Simulation summary

With HSE06, we obtain for a film, in (110) orientation, of Nb$_3$Au$_2$ (thickness ~10 Å, Ti replacing the outermost Nb atoms) a calculated VBM–CBM gap of 0.00 eV.

Calculations on a Ge substitutional (Ge$_{Co}$) in alpha-cobalt (P6$_3$/mmc) (4.17% Ge-doped) with r2SCAN yield a DOS within ~0.4 eV of E$_F$ of 0.811 states/eV per atom, a spin polarization near the Fermi level of -63.80 %, a total magnetization of the cell of 38.82 μ_B and a largest local magnetic moment (spin contribution) of 1.786 μ_B.

Calculations on Au$_3$AgSn$_2$ (Cmcm) with PET-MAD-S 1.6 (machine-learned potential) yield a ΔE$_f$ of -0.03 eV atom⁻¹.

Calculations on HfTi5Si4 (P4/m) with r2SCAN yield an atomic volume of 15.6 A^3/atom.

With r²SCAN+SOC, we obtain for a (0001)-oriented surface of In$_2$Te (P-3m1) (film 22.1 angstroms in thickness) a specific surface energy of 0.31 J m⁻².

With HSE06+D3, we obtain for a two-dimensional crystal of YInI$_6$ (C2) (3 layers thick) a calculated smallest valence-to-conduction band gap at the same k-point of 2.712 eV.

Calculations on the neutral Ga vacancy (V$_{Ga}$) (site 1 of 2) in In$_2$GaP$_3$ (R3) (24-site supercell, all Δμ = 0 relative to the elemental phases) with r2SCAN yield a formation enthalpy of 4.77 eV.

With LDA, we obtain for Cl substituting for I in NbSe2IBr (P-1) (1 in 6) (remark: doubtful: it includes the strain energy of another functional's geometry) an energy of substitution of -0.61 eV.

Calculations on a neutral Cr-on-Hf antisite (Cr$_{Hf}$) in ordered Hf$_{0.5}$Ti$_{0.5}$Cr$_2$ (F-43m) (24-site supercell, all Δμ = 0 relative to the elemental phases) with SCAN+rVV10 (remark: doubtful: it includes the strain energy of another functional's geometry) yield a formation enthalpy of 1.88 eV.

Calculations on In substituting for Si in RuNi3Si8 (Fmmm) (1 in 16) with r2SCAN yield a cell parameter a of 7.732 angstrom, a unit cell dimension b of 7.745 angstrom, a unit cell dimension c of 11.06 angstrom, a ⟨d$_{NN}$⟩ (dopant site, 10-fold coordination) of 2.674 angstrom and a relative variation of the volume per atom of 3.054 %.

With HSEsol, we obtain for the neutral Mg vacancy (V$_{Mg}$) in Mg$_4$RhNi (I422) (simulation box of 24 atoms) a DOS within ~0.4 eV of E$_F$ of 0.327 states/eV per atom.

With PBEsol, we obtain for Cu$_8$Al$_3$ (C2/m) a ΔE$_f$ of -0.21 eV atom⁻¹.

With SCAN, we obtain for the neutral He interstitial (He$_{i}$) in Rb$_2$Mg$_3$GeP$_4$ (C222) (simulation box of 30 atoms) a calculated widest gap in the density of states around E$_F$ of 1.217 eV and a calculated energy gap between occupied and unoccupied states of 1.217 eV.

Calculations on a neutral Sr vacancy in Sr2Ag4ZnAl3 (P-4m2) (40-atom cell) with PBEsol+D3(BJ) yield a DOS within ~0.4 eV of E$_F$ of 0.546 states/eV per atom.

With BEEF-vdW, we obtain for a neutral N-on-As antisite (N$_{As}$) (site 1 of 2) in In$_4$NAs$_2$Sb (R3m) (32-site supercell, all Δμ = 0 relative to the elemental phases) (remark: doubtful: it includes the strain energy of another functional's geometry) a formation enthalpy of 0.92 eV.

Calculations on Na$_2$Li$_2$V$_4$Se$_5$S$_3$ (Cm) with PBEsol (remark: doubtful) yield a m$_e$* of 0.83 m_e.

With r²SCAN+rVV10, we obtain for Mn substituting for Nb in NbVO5 (Pnma) (1 in 4) a total magnetization of the cell of 2.002 μ_B and a largest local magnetic moment (spin contribution) of 2.342 μ_B.

With r²SCAN+rVV10, we obtain for the neutral Si vacancy (V$_{Si}$) in LaIrCoSi$_2$ (I-4m2) (simulation box of 25 atoms) a DOS within ~0.4 eV of E$_F$ of 0.518 states/eV per atom.

With r2SCAN, we obtain for a (100)-oriented surface of Mg$_4$PdAl (I422) (film 10.1 angstroms in thickness) a specific surface energy of 0.97 J m⁻².

With PBEsol, we obtain for Cu$_{14}$ZnSn (Amm2) a DOS within ~0.4 eV of E$_F$ of 0.308 states/eV per atom.

Calculations on the neutral Mg self-interstitial (Mg$_{i}$) in MgZn$_3$SeTe$_3$ (Cm) (32-site supercell, all Δμ = 0 relative to the elemental phases) with r²SCAN+D3(BJ)-ATM+SOC (remark: doubtful: it includes the strain energy of another functional's geometry) yield a formation enthalpy of 0.41 eV.

In the lab, ZnO (P63mc) shows a band gap of 3.37 eV (wurtzite). Calculations on zincite (zinc oxide) with GW (G0W0@r²SCAN) yield a calculated widest gap in the density of states around E$_F$ of 2.432 eV and a calculated energy gap between occupied and unoccupied states of 2.432 eV.

With MS1, we obtain for substitutional Nb on the Si site (Nb$_{Si}$) in dizirconium silicide (I4/mcm) (on 1 of 8 sublattice sites) (remark: doubtful: it includes the strain energy of another functional's geometry) an energy of substitution of 3.37 eV.

Calculations on Mg$_2$Pt$_5$AsP (P4mm) with MS-B86bl yield a ΔE$_f$ of -0.59 eV atom⁻¹.

Calculations on a (001)-oriented surface of ReCr$_2$O$_6$ (P4$_2$/mnm) (film 9.0 angstroms in thickness) with vdW-DF-C09 (remark: doubtful: it includes the strain energy of another functional's geometry) yield a specific surface energy of 1.87 J m⁻².

Calculations on a (10-10)-oriented surface of Y$_3$ZnGa$_3$Ge$_2$ (P-62m) (film 12.2 angstroms in thickness) with HSE06 yield a DOS within ~0.2 eV of E$_F$ of 0.283 states/eV per atom.

Calculations on MgCd$_2$ZnO$_4$ (Cmmm) with B3PW91 (remark: doubtful: it includes the strain energy of another functional's geometry) yield a ΔH$_{mix}$ relative to Cd$_3$ZnO$_4$ (Cmmm) and Mg$_3$ZnO$_4$ (Cmmm) of 91.38 meV atom⁻¹.

Calculations on the (110) surface of YbPb (P4/mmm) (5.0 Å film) with r2SCAN yield a specific surface energy of 0.62 J m⁻².

Calculations on Ta$_4$VGe$_3$ (I4/mcm) with PBEsol yield a C33 of 370.2 GPa, a C44 of 91.12 GPa, a polycrystalline Poisson's ratio ν (Hill average) of 0.276, a longitudinal sound velocity v$_l$ (polycrystalline) of 5.215 km/s, a transverse wave speed c$_T$ in a polycrystalline solid of 2.902 km/s and a Debye temperature from elastic wave velocities of 385.2 K.

Calculations on the (110) surface of Au8Sn (I4/mmm) (12.5 Å film) with HSE06 yield an E$_{vac}$ − E$_F$ of 4.86 eV.

With r²SCAN+SOC, we obtain for substitutional Ge on the Ga site (Ge$_{Ga}$) in Zn$_2$Ga (I4/mmm) (on 1 of 9 sublattice sites) (remark: doubtful: the cells may differ in a second way, such as a distortion that only some of them made, so their differences needn't come from the stated change) a DOS within ~0.4 eV of E$_F$ of 0.235 states/eV per atom.

With HSEsol, we obtain for a (11-20)-oriented surface of CdInSbS (R3m) (film 8.8 angstroms in thickness) (remark: doubtful: it includes the strain energy of another functional's geometry) a specific surface energy of 0.34 J m⁻².